{"formula": "WSe₂", "sg": "P6₃/mmc", "case": "2H, (10-10)[-12-10] shear, all other stress components relaxed", "xc": "r2SCAN+rVV10", "gap between the layers (at 0% shear strain) [Å]": 3.254, "gap between the layers (at 1.4% shear strain) [Å]": 3.254, "gap between the layers (at 3.5% shear strain) [Å]": 3.254, "gap between the layers (at 7% shear strain) [Å]": 3.250, "gap between the layers (at 10.5% shear strain) [Å]": 3.243, "gap between the layers (at 14% shear strain) [Å]": 3.237}